First-principles data

Calculations on GaInRh4Fe2 (space group P4/mmm) with PBEsol yield a lattice constant a of 4.177 Å, a lattice constant c of 6.379 Å, a density of 10.56 g/cm³ and a mean distance to the nearest neighbour of 2.597 Å. With PBEsol, we obtain for Ag2Ir2Ca3SrN2 (space group Pmma) a volume of 19 Å³ per atom.